Computed values

formula & space group & system & functional & remark & formation energy [eV per atom] & measured \\
\hline
Ni2Cu3Ag3 & P-6m2 & - & DFT (LDA) & doubtful: it includes the strain energy of another functional's geometry & 0.3 & - \\
rhombohedral Bi1 Sc1 Se1 Te2 & R3m, No. 160 & - & MS2 & doubtful: it includes the strain energy of another functional's geometry & -0.8 & - \\
LiTaO3 & R-3c & - & WC & - & -2.9 & LiTaO3 (hexagonal, R3c): formation enthalpy -1419.2 kJ/mol (298 K) \\
trigonal Mo1 N2 Ti1 & P3m1, No. 156 & - & DFT-PBE & - & -0.8 & - \\
Ge4SSe3 & P4/mmm & - & vdW-DF & - & -0.3 & - \\
trigonal Mn1 Ni1 Se1 Te1 & P3m1, No. 156 & - & PET-OMat-S (machine-learned potential) & - & -0.2 & - \\
rhombohedral B2 In5 N7 & R3m, No. 160 & - & DFT-PBEsol & - & 0.1 & - \\
tetragonal Ge1 S4 Si1 & I-4, No. 82 & - & DFT-PBE & - & -0.5 & - \\
hexagonal Cr1 N3 Ta2 & P-62m, No. 189 & - & MACE-MPA-0 (machine-learned potential) & - & -0.8 & - \\
cubic B1 Cr3 Hf3 & Fd-3m, No. 227 & - & DFT-PBE & - & -0.1 & - \\
triclinic O8 P4 Zr7 & P-1, No. 2 & - & DFT-PBE & - & -2.3 & - \\
trigonal Ag8 K3 Na1 & P3m1, No. 156 & - & PET-OMat-S (machine-learned potential) & - & 0.0 & - \\
orthorhombic Mo1 Si4 Ti2 Zr1 & Pmm2, No. 25 & - & PET-OMat-S (machine-learned potential) & - & -0.4 & - \\
monoclinic O5 Tl5 V1 & C2/m, No. 12 & - & PBE+U & - & -1.3 & - \\
tetragonal Au1 Bi3 & P4/mmm, No. 123 & - & rSCAN & doubtful: it includes the strain energy of another functional's geometry & 0.2 & - \\
W2Sn2S3Se5 & Pm & - & DFT-PBE & doubtful: it includes the strain energy of another functional's geometry & -0.2 & - \\
monoclinic Ga2 N3 Y1 & P2₁/m, No. 11 & - & PET-OMat-S (machine-learned potential) & - & -0.6 & - \\
orthorhombic gold dioxide & Cmcm, No. 63 & - & MACE-MPA-0 (machine-learned potential) & doubtful: it includes the strain energy of another functional's geometry & 0.1 & - \\
rhombohedral Pb4 S1 Se2 Te1 & R3m, No. 160 & - & PET-OMat-S (machine-learned potential) & - & -0.5 & - \\
tetragonal C12 Ca1 La1 & P4/mmm, No. 123 & - & optB88-vdW & doubtful: it includes the strain energy of another functional's geometry & 1.5 & - \\
cubic niobium(IV) oxide & Fm-3m, No. 225 & - & DFT-r2SCAN & - & -2.6 & NbO2 (I41/a): formation enthalpy -2.803 eV/atom (298 K) \\
monoclinic F3 Ni1 P3 Ta2 & Cm, No. 8 & - & DFT-r2SCAN & doubtful: it includes the strain energy of another functional's geometry & -1.3 & - \\
tetragonal Cd4 Ge1 S3 Te2 & I4mm, No. 107 & - & TPSS & doubtful: it includes the strain energy of another functional's geometry & -0.3 & - \\
Sc2TaNbN4 & P-6m2 & P-6m2 order with 20% unlike pairs & RPBE & doubtful: it includes the strain energy of another functional's geometry & -1.5 & - \\
orthorhombic C1 Hf1 N3 Ta3 & Amm2, No. 38 & - & rVV10 & doubtful: it includes the strain energy of another functional's geometry & -1.0 & - \\
orthorhombic Ge1 Hf1 O6 Ta1 & Imm2, No. 44 & - & DFT-r2SCAN & - & -2.6 & - \\
trigonal Ba2 Ca1 O9 Ti3 & P-3m1, No. 164 & - & DFT-PBEsol & - & -3.2 & - \\
monoclinic Ag3 Au1 Sn4 & P2/m, No. 10 & - & SevenNet-l3i5 (machine-learned potential) & - & 0.0 & - \\
O3-type sodium thiochromite & - & - & DFT-PBE & - & -1.0 & - \\
trigonal Co3 Ru2 W1 & P3m1, No. 156 & - & MACE-MPA-0 (machine-learned potential) & - & 0.2 & - \\
rhombohedral Ge5 Pb2 Si3 & R3m, No. 160 & - & DFT-PBE & - & 0.2 & - \\
In5AlP6 & Immm & - & DFT-PBE & - & 0.2 & - \\